Formula, Symmetry, System, Functional, Remark, Result
orthorhombic Al₄NAs₂Sb, "Pmm2, no. 25", -, PBEsol, -, density of states within about 0.4 eV of the Fermi energy 0.091 states/eV per atom
orthorhombic SrPtIn₂, "Cmcm, no. 63", "(001)-oriented surface, 16.0 Å thick film", PBE, doubtful, density of states within about 0.2 eV of the Fermi energy 0.551 states/eV per atom